Calculated properties

Compound, System, Method, Remark, Energy required for desorption of the etch product [eV]
β-ZrF4(100) with one added ZrF4 unit, "reaction Zr(hfac)3* + F* → ZrF(hfac)3(g) at the added Zr atom (originally bonded to 6 F), 1.54 nm² cell", RPBE//r2SCAN+rVV10, not checked against measurements; crowded by its periodic images, -1.57
LiF(100), "reaction Li(NH3)* + F* → Li vacancy + LiF(NH3)(g) at a top Li atom (originally bonded to 5 F), 1.18 nm² cell", rev-vdW-DF2//r2SCAN+rVV10, not checked against measurements, 3.26
HfF4(100), "reaction Hf(C2H5)* + 3 F* → Hf vacancy + HfF3(C2H5)(g) at a top Hf atom (originally bonded to 6 F), 1.52 nm² cell", RPBE//r2SCAN+rVV10, not checked against measurements, 0.46
(101̄4)-oriented MgCl₂ surface, "reaction Mg(OiPr)* + Cl* → Mg vacancy + MgCl(OiPr)(g) at a top Mg atom (originally bonded to 5 Cl), 1.56 nm² surface cell", RPBE//r2SCAN+rVV10, not checked against measurements, 1.88
fluorinated m-HfO₂(1̄11) with 18.3 F/nm², "reaction Hf(CH3COO)3* + F* → Hf vacancy + HfF(CH3COO)3(g) at a top Hf atom (originally bonded to already come out onto the surface, 6.3 Å from its site, and has 6 F), reconstructed surface, 1.31 nm² cell", ωB97M-V//r2SCAN+rVV10, "not checked against measurements; includes a rearrangement of the surface; the surface has many rebuilt forms, and lower ones may exist; the surface is metastable, as it has a lower form", 4.62
amorphous-phase AlF₃, "reaction Al(acac)* + 2 F* → Al vacancy + AlF2(acac)(g) at a top Al atom (originally bonded to 5 F), 1.39 nm² surface cell", rev-vdW-DF2//r2SCAN+rVV10, not checked against measurements; one site of one small amorphous model, 3.03
(110)-oriented ZnF₂ surface, "reaction Zn(CO)* + 2 F* → Zn vacancy + ZnF2(CO)(g) at a top Zn atom (originally bonded to 5 F), 1.65 nm² surface cell", RPBE//r2SCAN+rVV10, not checked against measurements, 1.90
"fluorinated wurtzite ZnO(10-10), with 11.9 F per nm²", "reaction Zn(HCOO)2* → Zn vacancy + Zn(HCOO)2(g) at a top Zn atom (originally bonded to 4 F and 1 O), 1.34 nm² cell", rev-vdW-DF2//r2SCAN+rVV10, "not checked against measurements; the surface is metastable, as it has a lower form", 2.41
(111)-oriented SrF₂ surface, "reaction Sr(CH3)2* → Sr vacancy + Sr(CH3)2(g) at a top Sr atom (originally bonded to 7 F), 1.29 nm² surface cell", RPBE//r2SCAN+rVV10, not checked against measurements, 3.98
fluorinated m-ZrO₂(1̄11) with 18.0 F/nm², "reaction Zr(THF)* + 4 F* → Zr vacancy + ZrF4(THF)(g) at a top Zr atom (originally bonded to already come out onto the surface, 6.4 Å from its site, and has 6 F), reconstructed surface, 1.33 nm² cell", rev-vdW-DF2//r2SCAN+rVV10, "not checked against measurements; includes a rearrangement of the surface; the surface has many rebuilt forms, and lower ones may exist; the surface is metastable, as it has a lower form", 2.48
GaF₃(011̄2) + 1 GaF₃ unit, "reaction Ga* + 3 F* → GaF3(g) at the added Ga atom (originally bonded to 6 F), 2.01 nm² surface cell", r2SCAN+rVV10, not checked against measurements, 3.00
amorphous-phase AlOF, "reaction AlI* + 2 F* → Al vacancy + AlF2I(g) at a top Al atom (originally bonded to 4 F and 2 O), reconstructed surface, 1.39 nm² cell", r2SCAN+rVV10, not checked against measurements; one site of one small amorphous model, 5.59
β-ZrF4(-111), "reaction Zr(py)* + 4 F* → Zr vacancy + ZrF4(py)(g) (py = pyridine) at a top Zr atom (originally bonded to 6 F), 1.80 nm² cell", HSE06-D3(BJ)//r2SCAN+rVV10, not checked against measurements; a state may be metastable, 2.58
(010)-oriented YF₃ surface, "reaction Y(hfac)* + 2 F* → Y vacancy + YF2(hfac)(g) at a top Y atom (originally bonded to 8 F), 1.66 nm² surface cell", HSE06-D3(BJ)//r2SCAN+rVV10, not checked against measurements, 5.36
NiCl₂(101̄4) + 1 NiCl₂ unit, "reaction Ni(acac)2* → Ni(acac)2(g) at the added Ni atom (originally bonded to 4 Cl), 1.44 nm² surface cell", RPBE//r2SCAN+rVV10, not checked against measurements; another spin state is close in energy, -0.76
β-Ga₂O₃(010) slab with a fluorinated surface holding 11.6 F per nm², "reaction Ga(N2H4)2* + 3 F* → Ga vacancy + GaF3(N2H4)2(g) at a top Ga atom (originally bonded to 3 F and 2 O), 1.37 nm² surface cell", r2SCAN+rVV10, "not checked against measurements; a state may be metastable; the surface is metastable, as it has a lower form", 5.69
(110)-oriented NiF₂ surface, "reaction Ni(acac)2* → Ni vacancy + Ni(acac)2(g) at a top Ni atom (originally bonded to 5 F), 1.20 nm² surface cell", HSE06-D3(BJ)//r2SCAN+rVV10, not checked against measurements; another spin state is close in energy; crowded by its periodic images, 3.64
fluorinated m-ZrO₂(1̄11) with 18.0 F/nm², "reaction ZrBr2* + 2 F* → Zr vacancy + ZrF2Br2(g) at a top Zr atom (originally bonded to already come out onto the surface, 6.4 Å from its site, and has 6 F), reconstructed surface, 1.33 nm² cell", RPBE//r2SCAN+rVV10, "not checked against measurements; the surface has many rebuilt forms, and lower ones may exist; the surface is metastable, as it has a lower form", 0.64
Pt(111) with an adatom, "reaction PtCl2(NH3)2* → PtCl2(NH3)2(g) at the added Pt atom (originally bonded to 3 Pt), 1.67 nm² cell", rev-vdW-DF2//r2SCAN+rVV10, not checked against measurements; a state may be metastable; its electronic state is in doubt; r2SCAN+rVV10's magnetism here may be an artefact, 2.32
(0001)-oriented LaF₃ surface, "reaction La(CH3COO)* + 2 F* → La vacancy + LaF2(CH3COO)(g) at a top La atom (originally bonded to 9 F), 1.33 nm² surface cell", HSE06-D3(BJ)//r2SCAN+rVV10, not checked against measurements, 5.75
fluorinated α-Al₂O₃ (0001) surface with an F coverage of 15.3 nm⁻², "reaction Al(Me2amd)* + 2 F* → Al vacancy + AlF2(Me2amd)(g) (Me2amd = N,N'-dimethylacetamidinate) at a top Al atom (originally bonded to 3 O and 3 F), 1.37 nm² surface cell", HSE06-D3(BJ)//r2SCAN+rVV10, not checked against measurements, 2.09
(111) surface of rhodium with one adatom, "reaction Rh(hfac)3* → Rh(hfac)3(g) at the added Rh atom (originally bonded to 3 Rh), 1.55 nm² surface cell", RPBE//r2SCAN+rVV10, not checked against measurements; a state may be metastable; crowded by its periodic images; its electronic state is in doubt; r2SCAN+rVV10's magnetism here may be an artefact, -1.98
clean TiO₂(110) (rutile), "reaction Ti(CH3COO)4* + 4 H* (on O) → Ti vacancy holding 4 H + Ti(CH3COO)4(g) at a top Ti atom (originally bonded to 5 O), 1.15 nm² surface cell", rev-vdW-DF2//r2SCAN+rVV10, not checked against measurements; a state may be metastable; crowded by its periodic images; sensitive to the slab's thickness, 2.67
ScF3(100) at its sixfold site, "reaction Sc(acac)2* + F* → Sc vacancy + ScF(acac)2(g) at a top Sc atom (originally bonded to 6 F), 1.62 nm² cell", RPBE//r2SCAN+rVV10, not checked against measurements; a state may be metastable; crowded by its periodic images; includes a rearrangement of the surface; the vacancy's form may be peculiar to r2SCAN+rVV10, 2.42
δ-ZnCl2(100), "reaction Zn(CH3CN)2* + 2 Cl* → Zn vacancy + ZnCl2(CH3CN)2(g) at a top Zn atom (originally bonded to 4 Cl), 1.82 nm² cell", RPBE//r2SCAN+rVV10, not checked against measurements; a state may be metastable, 0.19
fluorinated bixbyite In₂O₃(111) with 3.4 F/nm², "reaction In(C2H5)* + 2 F* → In vacancy + InF2(C2H5)(g) at a top In atom (originally bonded to 3 O and 3 F), 1.78 nm² surface cell", r2SCAN+rVV10, not checked against measurements; a state may be metastable, 5.02
(111) surface of copper with one adatom, "reaction CuBr(PMe3)* → CuBr(PMe3)(g) at the added Cu atom (originally bonded to 3 Cu), 1.37 nm² surface cell", rev-vdW-DF2//r2SCAN+rVV10, not checked against measurements, 1.80
SnF4(001), "reaction Sn(NH3)* + 4 F* → Sn vacancy + SnF4(NH3)(g) at a top Sn atom (originally bonded to 6 F), 1.65 nm² cell", HSE06-D3(BJ)//r2SCAN+rVV10, not checked against measurements, 4.05
(001)-oriented CuCl₂ surface, "reaction Cu(N2H4)* + 2 Cl* → Cu vacancy + CuCl2(N2H4)(g) at a top Cu atom (originally bonded to 4 Cl), 1.67 nm² surface cell", r2SCAN+rVV10, not checked against measurements; a lower magnetic state may exist; a state may be metastable, 2.53
(011̄2)-oriented InF₃ surface, "reaction In(C2H5)3* → In vacancy + In(C2H5)3(g) at a top In atom (originally bonded to 6 F), 1.17 nm² surface cell", r2SCAN+rVV10, not checked against measurements; a ligand is more a radical than an anion; a state may be metastable; electrons also move or pair; its electronic state is in doubt, 0.78
fluorinated (110)-oriented rutile SnO₂ with a surface fluorine concentration of 9.3 atoms nm⁻², "reaction Sn(HCOO)2* + 2 F* → Sn vacancy + SnF2(HCOO)2(g) at a top Sn atom (originally bonded to 5 O and 1 F), 1.29 nm² surface cell", RPBE//r2SCAN+rVV10, not checked against measurements; a state may be metastable; sensitive to the slab's thickness, 0.50
(111) surface of iridium with one adatom, "reaction Ir(acac)* → Ir(acac)(g) at the added Ir atom (originally bonded to 3 Ir), 1.59 nm² surface cell", r2SCAN+rVV10, not checked against measurements, 5.68